Calculated properties

## layered hexagonal (held flat) AlN with C on 4.17% of the anion sites and O on 4.17% of the anion sites, fully relaxed Al₄₈C₂N₄₄O₂ supercell
r2SCAN+rVV10 results
effective coordination number of aluminum: 4.7
average bond length of Al: 1.946 angstrom
effective coordination number of nitrogen: 4.7
average bond length of N: 1.945 angstrom
effective coordination number of oxygen: 4.3
average bond length of O: 1.980 angstrom

## a-InGaZnO (In:Ga:Zn = 1:1:4), In atom (with a share of the trapped electrons; neighbours O at 2.15, 2.23, 2.29 and 2.31 Å; nearest metal Zn at 2.72 Å; 1.51 Å from the defect) at an O vacancy (charge 0; the missing O was bonded to 2 In and 2 Zn; nearest metals In at 1.5 Å, Zn at 1.8 Å, Zn at 2.2 Å, Ga at 3.0 Å and In at 3.1 Å)
r2SCAN results
remark: not checked against measurements; a learned potential made the glass; with the core hole its sign may differ
initial-state In 1s binding energy relative to the average for indium in the defect-free film: -0.03 eV
initial-state In 1s core-level shift (CLS) from the same atom's binding energy in the pristine structure: 0.27 eV

## β-Si3N4(0001) with 6.0 NH2 and 6.0 NH per nm², band of the C-C stretch of CH bonded to two C and Ru (mixed with the bend of CH bonded to two C and Ru; the higher in wavenumber of 2 such; one mode per cell) at the reacting site after the step Ru(chd)(CO)3 → Ru(chd)(CO)2* + CO (chd = 1,3-cyclohexadiene), 1.5 nm² cell
PBEsol results
remark: not checked against measurements; the product may have lower forms
infrared intensity per cell for polarization perpendicular to the surface: 3.3 km/mol

## amorphous W₆₄B₂₀N₁₆ with one W atom replaced by Ti, avg. over sites
r2SCAN results
remark: a learned potential made the glass
net Bader charge of Ti: 1.41 e
volume assigned to titanium by Bader partitioning of the charge density: 9.0 Å3
Ti magmom: 0 Bohr magnetons
distance between Ti and the closest atom: 2.05 angstrom

## near-interface hydrogen interstitial in SiO₂/Si(001) model 2, 7.0 Å into Si from interface 2, 2 Si bonds at q = +1, 1 Si bonds at q = -1
HSE06 results
remark: one site in one model; its depth differs with its charge; this method missed its lab check
(+1/-1) charge transition level above the Si VBM: 0.77 eV
E_CBM(Si) − ε(+1/-1): 0.36 eV
E_t − E_v (+1/-1), a-SiO₂: 4.51 eV
trap depth below the conduction band of amorphous SiO₂, +1/-1 transition: 2.96 eV

## Mo–Cl bond scission in surface-bound Mo((CH₃)₃CN)2Cl₂, yielding Mo((CH₃)₃CN)2Cl* and Cl*, on a (110) molybdenum surface with 14.3 coadsorbed Al atoms per nm², slab cell with a surface area of 1.75 nm²
harmonic transition-state theory on rev-vdW-DF2 results
remark: this method missed its lab check on clean surfaces' barriers; may be too fast, as any rise to the separated fragments isn't counted
log₁₀ of the surface reaction probability per collision from the gas phase at 300 °C: 0.0

## Ru(EtCp)2 adsorbed on bare Si0.5Ge0.5(100), with buckled dimers (p(2×2)), molecularly adsorbed at 0.82 per nm²
ωB97M-V//r2SCAN+rVV10 results
remark: the same calculation in r2SCAN+rVV10 missed its lab check; partly dissociated, with a bond stretched by over 18%; one random arrangement of the alloy
binding energy to the surface (negative if bound): -1.54 eV

## an O vacancy in amorphous In-La oxide (In:La = 5:1)
HSE06 results
remark: a learned potential made the glass; probably too shallow; leaves out levels buried in the valence band; some of its traps are shallow in r2SCAN, and may ionise in a larger cell
SD over sites of the filled KS defect level, q = 0: 0.41 eV

## Co(CO)₃(NO)/SiH₂I₂ thermal ALD of CoSi₂ (Co(CO)₃(NO) dosed first) on Co/Si-terminated CoSi₂(110), doses: 10 Pa for 2 s then 100 Pa for 10 s, with 5 s purges
a mean-field microkinetic model on RPBE//rev-vdW-DF2 (worse than guessing on published processes) results
remark: this model missed its lab check; the model has no sink for the precursor's carbon, so any that stays limits growth; some by-products' volatility is assumed; saturation is unsure, as dense layers rebuild the surface; no growth of CoSi2, with solid Si3N4 favoured; that may be false, as this functional puts deposition too far uphill; not yet steady
net areal density of Co atoms added per cycle at 300 °C: 0.022 atoms/nm²
net areal density of Si atoms added per cycle at 300 °C: 0.044 atoms/nm²

## clean wz-ZnO(10-10) surface, ordered monolayer of the carboxylic acid C11H5F17O2 (R-COOH → RCOO* + H*, R = 1H,1H,2H,2H-perfluorodecyl, H* on a surface anion), 1-molecule cell, 2.98 molecules/nm²
rev-vdW-DF2 results
remark: not checked against measurements
average reaction energy per adsorbate (uncoated surface and gas as reference, negative = favourable): -3.01 eV
energy change per unit area on reaction of the gas with the uncoated surface (negative if energy is released): -9.0 eV/nm²

## gaseous NiMe2(cod), name: (1,5-cyclooctadiene)dimethylnickel
G0W0@ωB97X-D3(BJ)//ωB97X-D3(BJ) results
remark: not checked against measurements
BE of occupied level 7 (levels counted from the highest, degeneracies grouped): 10.1 eV
BE of occupied level 8 (levels counted from the highest, degeneracies grouped): 10.9 eV
BE of occupied level 9 (levels counted from the highest, degeneracies grouped): 11.8 eV
BE of occupied level 10 (levels counted from the highest, degeneracies grouped): 11.9 eV
BE of occupied level 11 (levels counted from the highest, degeneracies grouped): 12.3 eV
BE of occupied level 12 (levels counted from the highest, degeneracies grouped): 12.4 eV

## interstitial-type O defect near the boundary of non-crystalline Al₂O₃ on non-crystalline InGaZn₄O₇, 4.4 Å from interface 1 in a-Al₂O₃, bonded to 3 Al for q = +2 and to 4 Al for q = -2
HSE06 results
remark: one site in one model; shallow levels aren't counted; includes a wider rearrangement of the stack; the defect moves or rebonds away from this site; its depth differs with its charge
stable defect charge at E_F − E_V = 0, with E_V that of a-InGaZn₄O₇: 2 e
stable charge state at the CBM of amorphous InGaZn₄O₇: -2 e

## monolayer Ga₂SeTe₂ in the α-In₂Se₃ structure with atomic sequence Se–Ga–Te–Ga–Te from bottom to top, fixed-lattice uniform reversal, polar form with bottom tetrahedral metal
PBEsol results
remark: not checked against measurements; rough, as the gap is nearly or fully closed; the gap closes away from the polar form, so it's sensitive to the k-mesh
ΔE_sw from the polar form: 63.10 meV per 5-atom cell
energy barrier for back-switching from the reversed polarization: 9.15 meV per 5-atom cell

## ruthenium at a Σ = 7 (111) twist boundary in an fcc copper bicrystal, solute concentration at the boundary of 1 atom/1.16 nm²
r2SCAN results
remark: only its sign was checked against measurements
change in Griffith work of interfacial separation per solute atom (Rice-Wang, negative if embrittling), solute at the energetically preferred site on either fracture surface: 0.09 eV
ΔW_sep per unit area with the solute on its preferred fracture surface, at the most stable site: 0.01 J/m2

## SiO2 on Si0.75Ge0.25(001) strained to Si, Si dangling bond (backed by two Si and one Ge, a centre of the Pb family) near the interface, 0.9 Å into the Si0.75Ge0.25 from interface 1, total charge 0, reaction: Si-H + H2S → Si-SH + H2
HSE06 results
remark: one path at one site in one model; not checked against measurements
transition-state energy E_TS referenced to the isolated neutral passivated dangling bond and H₂S(g): 2.27 eV

## ordered Hf₀.₅Zr₀.₅O₂ (P-1), substitutional Mn on the Zr site (Mn_Zr), chemically ordered alloy
r2SCAN with HSE06 band edges results
remark: such peaks were too low in GaN; this method missed its lab check on levels
luminescence peak if a centre of charge -2 captures a hole radiatively: 1.90 eV

## aqueous cleavage of the Si-O bond of Si(OH)2F-OH by F⁻ with NH4⁺, 3 extra explicit H2O, [preassociated etchant] = 1 M, associative mechanism
PBE0-D3(BJ)/SMD//B3LYP-D4 results
remark: this method missed its lab check; a structure keeps a stray imaginary mode
G(INT2, adduct) − G(separated reactants) at 25 °C: 43.6 kJ mol⁻¹

## substitutional Se on one S site with an adjacent S vacancy on the opposite side of free-standing monolayer 2H-MoS₂
HSE06 results
remark: not checked against measurements
E_form of the neutral defect relative to elemental solid Se and α-S: 3.31 eV

## HCl* dissociation to Cl* + H* on Cl-precovered (5.6 nm⁻²) Al-terminated RuAl(100), slab cell with a surface area of 1.07 nm²
harmonic transition-state theory on rev-vdW-DF2 results
remark: this method missed its lab check on clean surfaces' barriers; the search may have missed a lower arrangement of the layer; any barrier to entering the layer is left out
log10 of the reactive sticking coefficient at 300 °C, neglecting site blocking by the layer: 0.0

## (111) face of bare gold, ordered monolayer of the sulfonic acid C8H18O3S (R-SO3H → RSO3* + ½ H2, R = octyl), 2-molecule cell, 3.92 molecules/nm²
r2SCAN+rVV10 on rev-vdW-DF2 geometries results
remark: not checked against measurements; without the herringbone reconstruction
average reaction energy per adsorbate (uncoated surface and gas as reference, negative = favourable): -0.84 eV
φ (uncoated substrate): 5.30 eV

## unpassivated InP(110) surface, etch step SF4(g) → 2 F (each on 1 In) + SF2 (on 1 P) (SF4 breaking its S-F bond), 1.47 nm² slab cell
r2SCAN+rVV10 results
ZPE(product) − ZPE(separated reactants): -0.04 eV

## Al_Ga near the a-Al₂O₃/a-InGaZnO₄ interface, 4.0 Å from interface 1 in a-InGaZnO₄, coordinated by 4 O
TASK results
remark: one site in one model; shallow levels aren't counted
stable charge q between the valence and conduction band edges of a-InGaZnO₄: 0.00 e

## a-HfO₂ on a-InGaZnO₄, O atom (bonded to 3 Hf at 2.00 to 2.28 Å; 2.4 Å from the defect's centre; 4.5 Å into the amorphous HfO2 from the interface) at an O vacancy (charge +2; 3.7 Å into the amorphous HfO2 from the interface) in a stack
r2SCAN ΔSCF on HSE06 geometries results
remark: atoms' shifts narrowly missed their lab check; one small model of the interface; includes a wider rearrangement of the stack
core-level shift (CLS) of O 1s from its mean binding energy inside the pristine (defect-free) amorphous HfO₂: 0.87 eV

## Ga dangling bond with two As and one O back-bond near the Al₂O₃/cation-terminated In₀.₅Ga₀.₅As(001) interface, 0.5 Å into the In0.5Ga0.5As from interface 1, the upper cation-terminated (001) face of In0.5Ga0.5As against Al2O3, total charge 0, reaction: among the atoms of Ga• + HCl, a step that breaks As-In, In-O, O-Al and Cl-H and forms In-O, In-Cl, Ga-H and Al-O
RPBE results
remark: one path at one site in one model; a more direct path may be much lower; an end point may not be fully relaxed; not checked against measurements
TS energy referenced to the separated reactants, neutral dangling bond and gas-phase HCl: 0.80 eV